Calculated properties

Task: estimate the transition-state theory on HSE06-D3(BJ)//r2SCAN+rVV10 result for the reaction HfCl4 → HfCl3* + Cl* at a full inhibitor layer of butyl(dimethylamino)dimethylsilane (bound by SiMe2(nBu)(NMe2) + H* → SiC6H15* + C2H7N; 2.5 per nm²), less one molecule per cell, on amorphous HfO2 with 6.7 OH per nm² (1.19 nm² cell, gas at 10 Pa) (remark: not checked against measurements; an unconfirmed saddle; one patch of a glass that a learned potential made; the product can fall back, so it assumes a further step that takes 1 s; with estimated vibrations).
Answer: log10 of the net rate per site in s⁻¹, ignoring competing reactions (150 °C) -5.8, log10 of the net rate per site in s⁻¹, ignoring competing reactions (250 °C) -4.1 and log10 of the net rate per site in s⁻¹, ignoring competing reactions (350 °C) -3.6

Task: estimate the transition-state theory on optB88-vdW//r2SCAN+rVV10 result for the reaction [C4H9O3P]* + MoO2Cl2 → Cl* + [C4H9O3P]MoO2Cl* at a full inhibitor layer of butylphosphonic acid (bound by BuPO3H2 → PC4H10O3* + H*; 2.8 per nm²), less one molecule per cell, on (0001) surface of wurtzite CoO bearing 5.7 bridging OH groups per square nanometre, representing cobalt native oxide (1.40 nm² cell, gas at 10 Pa) (remark: not checked against measurements; other bonds change too; the product can fall back, so it assumes a further step that takes 1 s; this method nearly closes the oxide's gap; with estimated vibrations).
Answer: log10 of the net rate per site in s⁻¹, ignoring competing reactions (250 °C) -3.8, log10 of the net rate per site in s⁻¹, ignoring competing reactions (400 °C) -2.8 and log10 of the net rate per site in s⁻¹, ignoring competing reactions (550 °C) -3.3

Q: What does transition-state theory on r2SCAN+rVV10 give for the reaction Ru(tmm)(CO)3 → Ru(tmm)(CO)2* + CO* (Ru(tmm)(CO)3 = tricarbonyl(trimethylenemethane)ruthenium) at a full inhibitor layer of acetone (bound by acetone → C3H5O* + ½ H2; 3.4 per nm²) on bare TiN(100) (1.78 nm² cell, gas at 10 Pa) (remark: not checked against measurements; from a constrained structure, not a true saddle; its electronic state is in doubt; other bonds change too; the product can fall back, so it assumes a further step that takes 1 s; with estimated vibrations)?
A: The log10 of the net rate per site in s⁻¹, ignoring competing reactions (150 °C) is -19.6, the log10 of the net rate per site in s⁻¹, ignoring competing reactions (250 °C) is -18.4 and the log10 of the net rate per site in s⁻¹, ignoring competing reactions (350 °C) is -17.6.

Task: estimate the transition-state theory on optB88-vdW//r2SCAN+rVV10 result for the reaction Ru(PhEt)(Et-chd) → Ru(PhEt)* + Et-chd (Ru(PhEt)(Et-chd) = (1-ethyl-1,4-cyclohexadiene)(ethylbenzene)ruthenium) on a-Al2O3 surface covered with fluorine at 7.2 atoms/nm² (1.11 nm² cell, gas at 10 Pa) (remark: r2SCAN+rVV10 missed its lab check on sticking probabilities; a higher saddle may lie on the way; a lower path may exist; crowded by its periodic images; one patch of a glass that a learned potential made; the saddle may be that of another motion; the slab has a lower form).
Answer: log10 of the net rate per site in s⁻¹, ignoring competing reactions (150 °C) -9.3, log10 of the net rate per site in s⁻¹, ignoring competing reactions (250 °C) -4.9, log10 of the net rate per site in s⁻¹, ignoring competing reactions (350 °C) -3.8 and log10 of the net rate per site in s⁻¹, ignoring competing reactions (450 °C) -3.2

Task: estimate the transition-state theory on optB88-vdW//r2SCAN+rVV10 result for the reaction Ru(EtCp)* + H2 → RuH(EtCp)* + H* (with that H on an atom that held the fragment) on amorphous SiO2 with 4.1 OH per nm², carrying the product of O-H* + Ru(EtCp)(NC4H4) → O-Ru(EtCp)* + pyrrole (1.45 nm² cell, gas at 10 Pa) (remark: not checked against measurements; no saddle was found; one patch of a glass that a learned potential made; the precursor's own reaction is doubtful; the product can fall back, so it assumes a further step that takes 1 s; the slab has a lower form).
Answer: log10 of the net rate per site in s⁻¹, ignoring competing reactions (150 °C) -18.2, log10 of the net rate per site in s⁻¹, ignoring competing reactions (250 °C) -16.8, log10 of the net rate per site in s⁻¹, ignoring competing reactions (350 °C) -15.8 and log10 of the net rate per site in s⁻¹, ignoring competing reactions (450 °C) -15.1

Task: estimate the transition-state theory on r2SCAN+rVV10 result for the reaction Ru(EtCp)2 → C14H17Ru* + H* (by C-H scission; Ru(EtCp)2 = bis(ethylcyclopentadienyl)ruthenium) at a full inhibitor layer of butanoic acid (bound by nPrCOOH → C4H7O2* + ½ H2; 6.1 per nm²), less one molecule per cell, on bare Cu(111) (1.48 nm² cell, gas at 10 Pa) (remark: not checked against measurements; an unconfirmed saddle; assumes that the H is carried off; the inhibitors move aside, over an unknown barrier; with estimated vibrations).
Answer: log10 of the net rate per site in s⁻¹, ignoring competing reactions (150 °C) -17.2, log10 of the net rate per site in s⁻¹, ignoring competing reactions (250 °C) -14.0 and log10 of the net rate per site in s⁻¹, ignoring competing reactions (350 °C) -11.8

Q: What does transition-state theory on r2SCAN+rVV10 give for the reaction Ta(NtBu)(NMe2)3 → C10H26N4Ta* + H* (by C-H scission; Ta(NtBu)(NMe2)3 = (tert-butylimido)tris(dimethylamido)tantalum) at a full inhibitor layer of butanethiol (bound by BuSH → C4H9S* + ½ H2; 6.1 per nm²) on W(110) (clean surface) (1.48 nm² cell, gas at 10 Pa) (remark: not checked against measurements; from a constrained structure, not a true saddle; the final products' energy is unknown; with estimated vibrations)?
A: The log10 of the net rate per site in s⁻¹, ignoring competing reactions (150 °C) is -77.1, the log10 of the net rate per site in s⁻¹, ignoring competing reactions (250 °C) is -63.7 and the log10 of the net rate per site in s⁻¹, ignoring competing reactions (350 °C) is -54.5.

Q: What does transition-state theory on optB88-vdW//r2SCAN+rVV10 give for the reaction Si-H* + MoCl5 → Si-Cl* + MoHCl4 at a full inhibitor layer of (dimethylamino)trimethylsilane (bound by SiMe3(NMe2) + H* → SiC3H9* + C2H7N; 3.4 per nm²) on Si(100)-(2×1) with one Si–OH and one Si–H per dimer and all Si–OH sites along the same edge of the row (1.18 nm² cell, gas at 10 Pa) (remark: not checked against measurements; from a constrained structure, not a true saddle; the final products' energy is unknown; with estimated vibrations)?
A: The log10 of the net rate per site in s⁻¹, ignoring competing reactions (250 °C) is -31.5, the log10 of the net rate per site in s⁻¹, ignoring competing reactions (400 °C) is -24.6 and the log10 of the net rate per site in s⁻¹, ignoring competing reactions (550 °C) is -20.1.

Q: What does transition-state theory on rev-vdW-DF2//r2SCAN+rVV10 give for the reaction Ru(PhEt)(Et-chd) → Ru(PhEt)* + Et-chd (Ru(PhEt)(Et-chd) = (1-ethyl-1,4-cyclohexadiene)(ethylbenzene)ruthenium) on (0001) face of 4H-SiC with a single hydrogen atom on every outermost silicon (0.98 nm² cell, gas at 10 Pa) (remark: this method missed its lab check on sticking probabilities; a lower path may exist; a structure isn't fully relaxed; crowded by its periodic images; on the hexagonally stacked one of this polytype's two terraces; the saddle may be that of another motion)?
A: The log10 of the net rate per site in s⁻¹, ignoring competing reactions (150 °C) is -13.9, the log10 of the net rate per site in s⁻¹, ignoring competing reactions (250 °C) is -11.3, the log10 of the net rate per site in s⁻¹, ignoring competing reactions (350 °C) is -9.5 and the log10 of the net rate per site in s⁻¹, ignoring competing reactions (450 °C) is -8.2.

Q: What does transition-state theory on optB88-vdW//r2SCAN+rVV10 give for the reaction MoCl5 → MoCl4* + Cl* at a full inhibitor layer of butylphosphonic acid (bound by BuPO3H2 → PC4H10O3* + ½ H2; 4.8 per nm²) on Pt(111) (clean surface) (1.67 nm² cell, gas at 10 Pa) (remark: not checked against measurements; from a constrained structure, not a true saddle; the final products' energy is unknown; the inhibitors move aside, over an unknown barrier; the top may be a constrained point on the way into the layer; with estimated vibrations)?
A: The log10 of the net rate per site in s⁻¹, ignoring competing reactions (250 °C) is -16.7, the log10 of the net rate per site in s⁻¹, ignoring competing reactions (400 °C) is -13.2 and the log10 of the net rate per site in s⁻¹, ignoring competing reactions (550 °C) is -10.9.

Task: estimate the transition-state theory on rev-vdW-DF2//r2SCAN+rVV10 result for the reaction [C5H6O2]H* + CoCp2 → [C5H6O2]Co(C5H5)* + CpH (CoCp2 = bis(cyclopentadienyl)cobalt) at a full inhibitor layer of acetylacetone (enol) (bound by Hacac → C5H7O2* + ½ H2; 2.5 per nm²), less one molecule per cell, on Ru(0001) (clean surface) (1.57 nm² cell, gas at 10 Pa) (remark: not checked against measurements; a structure isn't fully relaxed; from a constrained structure, not a true saddle; the final products' energy is unknown; with estimated vibrations).
Answer: log10 of the net rate per site in s⁻¹, ignoring competing reactions (150 °C) -21.2, log10 of the net rate per site in s⁻¹, ignoring competing reactions (250 °C) -17.2 and log10 of the net rate per site in s⁻¹, ignoring competing reactions (350 °C) -14.5

Task: estimate the transition-state theory on HSE06-D3(BJ)//r2SCAN+rVV10 result for the reaction Ru(tmm)(CO)3 → Ru(tmm)(CO)2* + CO (Ru(tmm)(CO)3 = tricarbonyl(trimethylenemethane)ruthenium) at a full inhibitor layer of (dimethylamino)trimethylsilane (bound by SiMe3(NMe2) + H* → SiC3H9* + C2H7N; 2.7 per nm²), less one molecule per cell, on amorphous MoO3 slab with a surface OH density of 4.1 per nm², modeling the native oxide on molybdenum (1.46 nm² cell, gas at 10 Pa) (remark: not checked against measurements; a structure isn't fully relaxed; from a constrained structure, not a true saddle; one patch of a glass that a learned potential made; with estimated vibrations).
Answer: log10 of the net rate per site in s⁻¹, ignoring competing reactions (250 °C) -12.9 and log10 of the net rate per site in s⁻¹, ignoring competing reactions (350 °C) -10.7

Q: What does transition-state theory on optB88-vdW//r2SCAN+rVV10 give for the reaction HfCpCl3 → Hf(C5H5)Cl2* + Cl* (HfCpCl3 = trichloro(cyclopentadienyl)hafnium) on disordered RuO2 layer on Ru(0001), with 3.8 OH per nm² (a model of ruthenium's native oxide) (1.57 nm² cell, gas at 10 Pa) (remark: r2SCAN+rVV10 missed its lab check on sticking probabilities; a structure isn't fully relaxed; an unconfirmed saddle; includes a change of the surface's moments; its electronic state is in doubt; one patch of a glass that a learned potential made; the product can fall back, so it assumes a further step that takes 1 s; with estimated vibrations)?
A: The log10 of the net rate per site in s⁻¹, ignoring competing reactions (150 °C) is 2.8, the log10 of the net rate per site in s⁻¹, ignoring competing reactions (250 °C) is 2.2, the log10 of the net rate per site in s⁻¹, ignoring competing reactions (350 °C) is 1.2 and the log10 of the net rate per site in s⁻¹, ignoring competing reactions (450 °C) is -1.0.

Q: What does transition-state theory on r2SCAN+rVV10 give for the reaction HfCp2Cl2 → Hf(C5H5)2Cl* + Cl* (HfCp2Cl2 = dichlorobis(cyclopentadienyl)hafnium) on bare cubic TaN(100), distorted (1.54 nm² cell, gas at 10 Pa) (remark: this method missed its lab check on sticking probabilities; a structure isn't fully relaxed; its electronic state is in doubt; the ideal slab's distortion is peculiar to this cell; the product can fall back, so it assumes a further step that takes 1 s)?
A: The log10 of the net rate per site in s⁻¹, ignoring competing reactions (150 °C) is 3.0, the log10 of the net rate per site in s⁻¹, ignoring competing reactions (250 °C) is 2.4, the log10 of the net rate per site in s⁻¹, ignoring competing reactions (350 °C) is 2.1 and the log10 of the net rate per site in s⁻¹, ignoring competing reactions (450 °C) is 1.8.

Task: estimate the transition-state theory on optB88-vdW//r2SCAN+rVV10 result for the reaction CH3O3S* + H2 → MeSO3H + H* at a full inhibitor layer of methanesulfonic acid (bound by MeSO3H → CH3SO3* + ½ H2; 5.9 per nm²) on Mo(110) (clean surface) (1.54 nm² cell, gas at 10 Pa) (remark: r2SCAN+rVV10 missed its lab check on layers' densities and losses; a higher saddle may lie on the way; an unconfirmed saddle; the loss may only thin the layer; with estimated vibrations).
Answer: log10 of the net rate per site in s⁻¹, ignoring competing reactions (150 °C) -11.7, log10 of the net rate per site in s⁻¹, ignoring competing reactions (250 °C) -7.9, log10 of the net rate per site in s⁻¹, ignoring competing reactions (350 °C) -5.5 and log10 of the net rate per site in s⁻¹, ignoring competing reactions (450 °C) -3.7

Q: What does transition-state theory on HSE06-D3(BJ)//r2SCAN+rVV10 give for the reaction O-[C3H9Si]* + TiCl4 → O-TiCl3* + [C3H9Si]Cl at a full inhibitor layer of (dimethylamino)trimethylsilane (bound by SiMe3(NMe2) + H* → SiC3H9* + C2H7N; 3.4 per nm²), less one molecule per cell, on amorphous TiO2 with 4.1 OH/nm² (1.46 nm² cell, gas at 10 Pa) (remark: not checked against measurements; one patch of a glass that a learned potential made; with estimated vibrations)?
A: The log10 of the net rate per site in s⁻¹, ignoring competing reactions (150 °C) is -2.7, the log10 of the net rate per site in s⁻¹, ignoring competing reactions (250 °C) is -1.5 and the log10 of the net rate per site in s⁻¹, ignoring competing reactions (350 °C) is -1.4.

Q: What does transition-state theory on ωB97M-V//r2SCAN+rVV10 give for the reaction Mo(NtBu)2(NMe2)* + H2 → MoH(NtBu)(NHtBu)(NMe2)* on β-Si3N4(0001) with 6.0 OH and 6.0 NH per nm², carrying the product of O-H* + Mo(NtBu)2(NMe2)2 → O-Mo(NtBu)2(NMe2)* + HNMe2 (1.50 nm² cell, gas at 10 Pa) (remark: not checked against measurements; a lower path may exist; the precursor's own reaction is doubtful; the product can fall back, so it assumes a further step that takes 1 s; the slab has a lower form; with estimated vibrations)?
A: The log10 of the net rate per site in s⁻¹, ignoring competing reactions (150 °C) is -17.3, the log10 of the net rate per site in s⁻¹, ignoring competing reactions (250 °C) is -13.5, the log10 of the net rate per site in s⁻¹, ignoring competing reactions (350 °C) is -11.9 and the log10 of the net rate per site in s⁻¹, ignoring competing reactions (450 °C) is -11.8.